First-principles data

With DFT-r2SCAN, we obtain for B solute at the Σ3 (112)[1-10] STGB in fcc Rh (one solute atom per 0.71 nm²) (remark: only its sign was checked against measurements) a change in Griffith work of interfacial separation per solute atom (Rice-Wang, negative if embrittling), solute at the energetically preferred site on either fracture surface of 0.13 eV and a change in work of separation per unit area (solute at its most stable site on either fracture surface) of 0.03 J/m². With RPBE, we obtain for substitutional Cu on the Ir site at the Σ3 (112)[1-10] symmetric tilt grain boundary of CsCl-type IrAl (one solute atom per 0.88 nm²) (remark: not checked against measurements) a change in Griffith work of interfacial separation per solute atom (Rice-Wang, negative if embrittling), solute at the energetically preferred site on either fracture surface of -0.42 eV. With RPBE+D4, we obtain for Ru impurity at the coincidence-matched Cu(111)/bilayer-graphene heterointerface (one solute atom per 0.66 nm², matched at 12:13 surface cells, rotated by 16.1°, graphene strained by -1.5% and -1.5%) (remark: the same calculation in r2SCAN missed its lab check; an idealized interface, with no sites tried inside the graphene) a strengthening/embrittling energy per solute atom in the Rice-Wang model (solute on the cleaved graphene face, embrittling when negative) of 4.36 eV. With DFT-r2SCAN, we obtain for B at the Σ3 (111)[1-10] symmetric tilt grain boundary of bcc Mo (one solute atom per 0.69 nm²) (remark: only its sign was checked against measurements) a change in Griffith work of interfacial separation per solute atom (Rice-Wang, negative if embrittling), solute at the energetically preferred site on either fracture surface of 0.92 eV and a change in work of separation per unit area (solute at its most stable site on either fracture surface) of 0.21 J/m². With DFT-PBEsol, we obtain for phosphorus at the Σ7 (21-30)[0001] symmetric tilt grain boundary in hcp ruthenium (one solute atom per 0.61 nm²) (remark: only its sign in r2SCAN was checked against measurements; the host has moments that may be an artifact) a change in Griffith work of interfacial separation per solute atom (Rice-Wang, negative if embrittling), solute at the energetically preferred site on either fracture surface of -1.02 eV. Calculations on F interstitial at the (101) twin boundary in MnP-type NiSi (one solute atom per 1.01 nm²) with RPBE (remark: not checked against measurements; the fracture surfaces are metastable) yield a Rice-Wang ΔW<sub>sep</sub> per solute, no solute migration to a better surface site after cleavage (< 0 embrittling) of -2.68 eV. With DFT-PBEsol, we obtain for S at the Sc site in the (111)-oriented Al<sub>3</sub>Sc/TiN coincidence-lattice interface with Ti-terminated TiN (one solute atom per 0.87 nm², matched at 1:4 surface cells, rotated by 0°, TiN strained by -3.4% and -3.4%) (remark: the same calculation in r2SCAN missed its lab check; an idealized interface, with no sites tried inside the TiN; the conductor would break within itself first) a change in Griffith work of interfacial separation per solute atom (Rice-Wang, negative if embrittling), solute on the Al<sub>3</sub>Sc fracture surface of 0.55 eV. Calculations on interstitial C at the coincidence interface of B20 CoSi(001) with bcc Ta(110) (one solute atom per 1.15 nm², matched at 6:15 surface cells, rotated by 1°, Ta strained by 2.7% and -3.2%) with RPBE (remark: the same calculation in r2SCAN missed its lab check; an idealized interface, with no sites tried inside the Ta; the interface was relaxed in a higher electronic state; the host has moments that may be an artifact; the conductor would break within itself first) yield a change in Griffith work of interfacial separation per solute atom (Rice-Wang, negative if embrittling), solute on the CoSi fracture surface of 2.31 eV. Calculations on aluminum segregated at the Mo(110)∥Si-terminated 3C-SiC(111) coincidence interface (one solute atom per 0.84 nm², matched at 6:5 surface cells, rotated by 19.5°, SiC strained by 2.3% and 0.2%) with DFT-PBEsol (remark: the same calculation in r2SCAN missed its lab check; an idealized interface, with no sites tried inside the SiC; includes a transfer of charge that parted faces wouldn't have) yield a change in Griffith work of interfacial separation per solute atom (Rice-Wang, negative if embrittling), solute on the SiC fracture surface of -1.07 eV. Calculations on Sb substituting for Si at the coincidence interface of tetragonal WSi<sub>2</sub>(110) with Ti-terminated TiN(111) (one solute atom per 0.71 nm², matched at 4:9 surface cells, rotated by 0.2°, TiN strained by 1.2% and 0.4%) with DFT-PBEsol (remark: the same calculation in r2SCAN missed its lab check; an idealized interface, with no sites tried inside the TiN; the conductor would break within itself first) yield a change in Griffith work of interfacial separation per solute atom (Rice-Wang, negative if embrittling), solute on the TiN fracture surface of -2.10 eV. With DFT-r2SCAN, we obtain for W at the Mo(110)/TaN(0001) coincidence interface with N-terminated WC-type TaN (one solute atom per 1.05 nm², matched at 15:14 surface cells, rotated by 0.4°, TaN strained by 1.4% and -0.7%) (remark: this method missed its lab check; an idealized interface, with no sites tried inside the TaN; may not be fully relaxed; the fracture surfaces are metastable) a change in Griffith work of interfacial separation per solute atom (Rice-Wang, negative if embrittling), solute on the TaN fracture surface of -0.57 eV and a change in work of separation per unit area, solute on the TaN fracture surface of -0.09 J/m². With DFT-r2SCAN, we obtain for Mn_Al at the Σ5 (310)[001] STGB of CsCl-type RhAl (one solute atom per 0.84 nm²) (remark: not checked against measurements) a Rice-Wang ΔW<sub>sep</sub> per solute, no solute migration to a better surface site after cleavage (< 0 embrittling) of 0.10 eV, a Δ(2γ_int), solute left at its as-cleaved site of 0.02 J/m² and a free-surface segregation energy ΔE<sub>seg</sub>^FS in RhAl, relative to the solute on a substitutional bulk site, with the solute where cleavage leaves it (negative = segregation favored) of 0.03 eV. Calculations on In at the Σ3 (111)[1-10] symmetric tilt grain boundary in fcc Cu (one solute atom per 0.66 nm²) with RPBE (remark: only its sign in r2SCAN was checked against measurements) yield a change in Griffith work of interfacial separation per solute atom (Rice-Wang, negative if embrittling), solute at the energetically preferred site on either fracture surface of -1.04 eV. Calculations on Mo_Ni at the Σ5 (310)[001] STGB of CsCl-type NiAl (one solute atom per 0.78 nm²) with DFT-PBEsol (remark: not checked against measurements) yield a change in Griffith work of interfacial separation per solute atom (Rice-Wang, negative if embrittling), solute at the energetically preferred site on either fracture surface of 0.42 eV. With DFT-r2SCAN, we obtain for Sn substituted for Al at the (211) twin boundary of θ-phase CuAl<sub>2</sub> (one solute atom per 0.74 nm²) (remark: not checked against measurements) a Rice-Wang ΔW<sub>sep</sub> per solute, no solute migration to a better surface site after cleavage (< 0 embrittling) of -0.52 eV, a Δ(2γ_int), solute left at its as-cleaved site of -0.11 J/m² and a free-surface segregation energy ΔE<sub>seg</sub>^FS in CuAl<sub>2</sub>, relative to the solute on a substitutional bulk site, with the solute where cleavage leaves it (negative = segregation favored) of -0.64 eV. Calculations on Cl on a Co site at the Σ5 (310)[001] symmetric tilt grain boundary of CaF2-type CoSi<sub>2</sub> (one solute atom per 0.89 nm²) with DFT-PBEsol (remark: not checked against measurements; the fracture surfaces are metastable) yield a Rice-Wang ΔW<sub>sep</sub> per solute, no solute migration to a better surface site after cleavage (< 0 embrittling) of -4.57 eV. Calculations on Co_Ru at the Σ5 (310)[001] STGB of CsCl-type RuAl (one solute atom per 0.84 nm²) with DFT-PBEsol (remark: not checked against measurements; the host has moments that may be an artifact) yield a change in Griffith work of interfacial separation per solute atom (Rice-Wang, negative if embrittling), solute at the energetically preferred site on either fracture surface of -0.54 eV. Calculations on W on the Mo site at the (112)[1-10] symmetric tilt grain boundary in C11b MoSi<sub>2</sub> (one solute atom per 0.82 nm²) with RPBE (remark: not checked against measurements) yield a Rice-Wang ΔW<sub>sep</sub> per solute, no solute migration to a better surface site after cleavage (< 0 embrittling) of 0.09 eV. With DFT-PBEsol, we obtain for P at the Cu(111)/TaN(0001) coincidence interface with N-terminated WC-type TaN (one solute atom per 0.66 nm², matched at 4:3 surface cells, rotated by 30°, TaN strained by -0.6% and -0.6%) (remark: the same calculation in r2SCAN missed its lab check; an idealized interface, with no sites tried inside the TaN; the fracture surfaces are metastable) a Rice-Wang change in work of separation per solute atom, solute on the Cu fracture surface (negative if embrittling) of -0.40 eV. Calculations on interstitial N at the coincidence interface of Al-terminated θ-CuAl2(001) with O-terminated α-quartz SiO2(0001) (one solute atom per 1.08 nm², matched at 3:5 surface cells, rotated by 15°, SiO2 strained by 3.5% and -0.4%) with RPBE (remark: the same calculation in r2SCAN missed its lab check; an idealized interface, with no sites tried inside the SiO2; the partner has distorted; the conductor would break within itself first; the fracture surfaces are metastable; the bare oxygen-rich face may have a lower form) yield a change in Griffith work of interfacial separation per solute atom (Rice-Wang, negative if embrittling), solute on the CuAl<sub>2</sub> fracture surface of 0.28 eV. Calculations on S at the Rh/TiN coincidence phase boundary with (111) planes facing each other and Ti-terminated TiN (one solute atom per 1.00 nm², matched at 16:13 surface cells, rotated by 13.9°, TiN strained by -0.4% and -0.4%) with DFT-r2SCAN (remark: this method missed its lab check; an idealized interface, with no sites tried inside the TiN; the conductor would break within itself first) yield a Rice-Wang change in work of separation per solute atom, solute on the Rh fracture surface (negative if embrittling) of -2.77 eV and a Δ(2γ_int), solute on the Rh fracture surface of -0.44 J/m². With RPBE, we obtain for tungsten at the coincidence-lattice interface of ruthenium (0001) with the nitrogen-terminated (111) face of TiN (one solute atom per 1.01 nm², matched at 16:13 surface cells, rotated by 13.9°, TiN strained by 0.3% and 0.3%) (remark: the same calculation in r2SCAN missed its lab check; an idealized interface, with no sites tried inside the TiN) a Rice-Wang change in work of separation per solute atom, solute on the Ru fracture surface (negative if embrittling) of 0.47 eV. With DFT-PBEsol, we obtain for W at the coincidence-site-lattice interface Ru(0001)/β-Si<sub>3</sub>N<sub>4</sub>(0001) (one solute atom per 1.58 nm², matched at 25:3 surface cells, rotated by 30°, Si3N4 strained by 2.6% and 2.6%) (remark: the same calculation in r2SCAN missed its lab check; an idealized interface, with no sites tried inside the Si3N4) a Rice-Wang change in work of separation per solute atom, solute on the Ru fracture surface (negative if embrittling) of 0.10 eV. With DFT-PBEsol, we obtain for B at the Σ3 (111)[1-10] symmetric tilt grain boundary in fcc Ir (one solute atom per 0.77 nm²) (remark: only its sign in r2SCAN was checked against measurements) a Rice-Wang ΔW<sub>sep</sub> per solute, no solute migration to a better surface site after cleavage (< 0 embrittling) of -0.54 eV. Calculations on Ru at the Mo(110)/β-Si<sub>3</sub>N<sub>4</sub>(0001) coincidence interface (one solute atom per 1.05 nm², matched at 15:2 surface cells, rotated by 19.5°, Si3N4 strained by 3.6% and 1.5%) with DFT-r2SCAN (remark: this method missed its lab check; an idealized interface, with no sites tried inside the Si3N4; the fracture surfaces are metastable) yield a Rice-Wang change in work of separation per solute atom, solute on the Mo fracture surface (negative if embrittling) of 0.75 eV and a Δ(2γ_int), solute on the Mo fracture surface of 0.11 J/m². Calculations on interstitial C at the metastable form of the coincidence interface of Al3Sc(111) with N-terminated wurtzite AlN(000-1) (one solute atom per 1.16 nm², matched at 4:13 surface cells, rotated by 13.9°, AlN strained by 3.2% and 3.2%) with DFT-PBEsol (remark: the same calculation in r2SCAN missed its lab check; an idealized interface, with no sites tried inside the AlN; the clean interface may be only metastable; the conductor would break within itself first; the fracture surfaces are metastable; includes a transfer of charge that parted faces wouldn't have) yield a change in Griffith work of interfacial separation per solute atom (Rice-Wang, negative if embrittling), solute on the AlN fracture surface of -1.44 eV. With DFT-r2SCAN, we obtain for interstitial C at the metastable form of the coincidence interface of C54 TiSi2(001) with N-terminated wurtzite AlN(000-1) (one solute atom per 0.79 nm², matched at 4:9 surface cells, rotated by 0.1°, AlN strained by 2.5% and 1.9%, with a the shortest axis and c the longest) (remark: this method missed its lab check; an idealized interface, with no sites tried inside the AlN; the clean interface may be only metastable; the fracture surfaces are metastable; may not be fully relaxed; the conductor would break within itself first) a change in Griffith work of interfacial separation per solute atom (Rice-Wang, negative if embrittling), solute on the TiSi<sub>2</sub> fracture surface of -0.34 eV and a change in work of separation per unit area, solute on the TiSi<sub>2</sub> fracture surface of -0.07 J/m². Calculations on Al on an interfacial Si site (coincidence interface, Si-terminated CoSi<sub>2</sub>(111) / β-Si<sub>3</sub>N<sub>4</sub>(0001)) (one solute atom per 0.49 nm², matched at 4:1 surface cells, rotated by 0°, Si3N4 strained by -1.2% and -1.2%) with DFT-r2SCAN (remark: this method missed its lab check; an idealized interface, with no sites tried inside the Si3N4; the fracture surfaces are metastable) yield a change in Griffith work of interfacial separation per solute atom (Rice-Wang, negative if embrittling), solute on the CoSi<sub>2</sub> fracture surface of 0.29 eV and a change in work of separation per unit area, solute on the CoSi<sub>2</sub> fracture surface of 0.09 J/m². Calculations on Cl at the Cu/TiN coincidence phase boundary with (111) planes facing each other and Ti-terminated TiN (one solute atom per 0.66 nm², matched at 4:3 surface cells, rotated by 30°, TiN strained by -2.4% and -2.4%) with RPBE (remark: the same calculation in r2SCAN missed its lab check; an idealized interface, with no sites tried inside the TiN; the conductor would break within itself first) yield a change in Griffith work of interfacial separation per solute atom (Rice-Wang, negative if embrittling), solute on the TiN fracture surface of -4.11 eV. With DFT-PBEsol, we obtain for Cu at the coincidence interface of Mo(110) with TiN(001) (one solute atom per 0.84 nm², matched at 12:10 surface cells, rotated by 26.2°, TiN strained by -1.9% and -4.1%) (remark: the same calculation in r2SCAN missed its lab check; an idealized interface, with no sites tried inside the TiN; the fracture surfaces are metastable) a change in Griffith work of interfacial separation per solute atom (Rice-Wang, negative if embrittling), solute on the TiN fracture surface of 2.60 eV. With DFT-PBEsol, we obtain for B at the Cu(111)/Ru(0001) coincidence interface (one solute atom per 0.72 nm², matched at 13:12 surface cells, rotated by 16.1°, Ru strained by -2.7% and -2.7%) (remark: the same calculation in r2SCAN missed its lab check; an idealized interface, with no sites tried inside the Ru; the conductor would break within itself first) a Rice-Wang change in work of separation per solute atom, solute on the Ru fracture surface (negative if embrittling) of 0.22 eV. With RPBE, we obtain for N at the Σ3 (111)[1-10] symmetric tilt grain boundary in bcc W (one solute atom per 0.70 nm²) (remark: only its sign in r2SCAN was checked against measurements) a Rice-Wang ΔW<sub>sep</sub> per solute, no solute migration to a better surface site after cleavage (< 0 embrittling) of 0.05 eV.